Calculated properties

monoclinic (P21/c) ZrO2 with La on 12.5% of the cation sites and compensating vacancies on 3.12% of the O sites, with the dopants filling adjacent cation planes in turn, normal to the polar phase's a axis, fully relaxed Zr$_{28}$La$_4$O$_{62}$ supercell by HSE06 on r2SCAN+rVV10 geometries (remark: not checked against measurements; a more distorted form of the stress-free polar phase is lower) -> energy relative to the polar o-phase (Pca2_1) -41.1 meV per formula unit
monoclinic (P21/c) ZrO2 with Ta on 3.12% of the cation sites and N on 1.56% of the anion sites, stress-free, one quasi-random Zr31TaO63N cell by HSE06 on r2SCAN+rVV10 geometries (remark: not checked against measurements) -> energy relative to the polar o-phase (Pca2_1) -65.4 meV per formula unit
non-polar orthorhombic Hf$_{0.5}$Zr$_{0.5}$O$_2$ (space group Pbcn) co-doped with 6.25 cat.% Gd and 6.25 cat.% Ta, zero pressure, one Hf$_{14}$Zr$_{14}$Gd$_2$Ta$_2$O$_{64}$ SQS by r2SCAN (remark: not checked against measurements) -> energy relative to the polar o-phase (Pca2_1) 38.6 meV per formula unit
6.25 cat.% La-doped tetragonal ZrO$_2$ (P42/nmc) with 1.56% compensating plus 1.56% uncompensated vacancies on the O sites, zero pressure, one Zr$_{30}$La$_2$O$_{62}$ SQS by PBEsol (remark: the same calculation in r2SCAN+rVV10 missed its lab check) -> energy relative to the polar o-phase (Pca2_1) -8.0 meV per formula unit